First-principles data

ordered YMg$_{1.5}$Cd$_{2.5}$ (Amm2, No. 38)
functional: vdW-DF-C09
density of states within about 0.2 eV of the Fermi level: 0.540 states/eV per atom

HfO$_6$Sr$_2$Zr (P4/mbm, No. 127)
functional: GGA-PBE
energy relative to the I4/m order: 0.141 meV/atom

Ca$_2$NbO$_6$Ru (P4/mmm, No. 123), at p = 1.5 GPa
functional: SevenNet-0 (machine-learned potential)
volume: 13 Å³/atom

cubic perovskite O$_3$SrTi, +2% (001) biaxial strain
functional: GGA-PBEsol
density: 5.008 g/cm³
mean distance to the nearest neighbour: 2.119 Å
shortest distance from Ti to its first shell of neighbours: 1.926 Å
longest distance from Ti to its first shell of neighbours: 1.987 Å
strain normal to the (001) plane: -1.108 %
observed: unstrained O3SrTi (Pm-3m): density = 5.11 g/cm³ (theoretical full density)

BCrFeSb (Pmn2$_1$, No. 31)
functional: GGA-PBE
volume: 14 Å³/atom

CaSe$_4$Y$_2$ (P3m1, No. 156), at p = 1.5 GPa
functional: HSE06@PBE
computed band gap: 1.3 eV

MgIr6Ga6 (P6/mmm)
functional: SCAN
density of states within about 0.4 eV of the Fermi level: 0.621 states/eV per atom

NaNO2 (Imm2), +1.6% uniaxial strain along [010], other dimensions held
functional: GGA-PBEsol
lowest optical phonon at the zone centre (negative if imaginary): 122.7 cm⁻¹